r²SCAN+rVV10 run on Tl4As (space group P4/nbm) finished: width of the hyperbolic frequency range = 0.00 eV, mean imaginary part of the interband dielectric function from 800 to 2500 nm = 40
r2SCAN run on La3Rh2(CN)2N (space group I4/mmm) finished: width of the hyperbolic frequency range = 0.00 eV, mean imaginary part of the interband dielectric function from 800 to 2500 nm = 9.9
r²SCAN+rVV10 run on AuSn2Se (space group R-3m) finished: width of the hyperbolic frequency range = 0.00 eV, mean imaginary part of the interband dielectric function from 800 to 2500 nm = 41
r2SCAN run on CaAuIn4 (space group Pmma) finished: width of the hyperbolic frequency range = 0.00 eV, mean imaginary part of the interband dielectric function from 800 to 2500 nm = 63
r2SCAN run on Ca2Ru2Ga3 (space group C2/m) finished: width of the hyperbolic frequency range = 0.00 eV, mean imaginary part of the interband dielectric function from 800 to 2500 nm = 26
r²SCAN+rVV10 run on Cs2HgF (space group C2/m) finished: width of the hyperbolic frequency range = 1.03 eV, mean imaginary part of the interband dielectric function from 800 to 2500 nm = 3.3
r2SCAN run on SrZn12 (space group I4/mmm) finished: width of the hyperbolic frequency range = 0.00 eV, mean imaginary part of the interband dielectric function from 800 to 2500 nm = 58
r2SCAN run on CaNi2As2 (space group P-3m1) finished: width of the hyperbolic frequency range = 0.00 eV, mean imaginary part of the interband dielectric function from 800 to 2500 nm = 22
r2SCAN run on Ta2CoRh (space group P4/mmm) finished: width of the hyperbolic frequency range = 0.00 eV, mean imaginary part of the interband dielectric function from 800 to 2500 nm = 39
r2SCAN run on HfTi3Zn2 (space group P4/mmm) finished: width of the hyperbolic frequency range = 0.00 eV, mean imaginary part of the interband dielectric function from 800 to 2500 nm = 40
r2SCAN run on YPdGa (space group Pnma) finished: width of the hyperbolic frequency range = 0.00 eV, mean imaginary part of the interband dielectric function from 800 to 2500 nm = 41
r2SCAN run on YCrIn5 (space group P4/mmm) finished: width of the hyperbolic frequency range = 0.00 eV, mean imaginary part of the interband dielectric function from 800 to 2500 nm = 35
r2SCAN run on V5W4Pd (space group P4/mmm) finished: width of the hyperbolic frequency range = 0.00 eV, mean imaginary part of the interband dielectric function from 800 to 2500 nm = 64
r2SCAN run on YPdAgSi2 (space group I-4m2) finished: width of the hyperbolic frequency range = 0.00 eV, mean imaginary part of the interband dielectric function from 800 to 2500 nm = 21
r2SCAN run on NaIr2Ga2 (space group P4/mbm) finished: width of the hyperbolic frequency range = 0.00 eV, mean imaginary part of the interband dielectric function from 800 to 2500 nm = 34
r2SCAN run on LaZn2Ga (space group Amm2) finished: width of the hyperbolic frequency range = 0.00 eV, mean imaginary part of the interband dielectric function from 800 to 2500 nm = 45
r²SCAN+rVV10 run on LaGaBi2 (space group P4/mmm) finished: width of the hyperbolic frequency range = 0.00 eV, mean imaginary part of the interband dielectric function from 800 to 2500 nm = 46
r2SCAN run on Zr6CoZn (space group I4/mmm) finished: width of the hyperbolic frequency range = 0.00 eV, mean imaginary part of the interband dielectric function from 800 to 2500 nm = 45
r2SCAN run on YCu6Ge2 (space group P4/mmm) finished: width of the hyperbolic frequency range = 0.00 eV, mean imaginary part of the interband dielectric function from 800 to 2500 nm = 34
r2SCAN run on Sm2CoGa8 (space group P4/mmm) finished: width of the hyperbolic frequency range = 0.00 eV, mean imaginary part of the interband dielectric function from 800 to 2500 nm = 37
r2SCAN run on Sr2NiZn2 (space group C2/m) finished: width of the hyperbolic frequency range = 0.00 eV, mean imaginary part of the interband dielectric function from 800 to 2500 nm = 33
r2SCAN run on Mg5Pd2AuIn2 (space group P4/mbm) finished: width of the hyperbolic frequency range = 0.00 eV, mean imaginary part of the interband dielectric function from 800 to 2500 nm = 58
r2SCAN run on SrCuAg (space group P-6m2) finished: width of the hyperbolic frequency range = 0.00 eV, mean imaginary part of the interband dielectric function from 800 to 2500 nm = 18
r2SCAN run on Mg3PtCu2 (space group P-3m1) finished: width of the hyperbolic frequency range = 0.00 eV, mean imaginary part of the interband dielectric function from 800 to 2500 nm = 30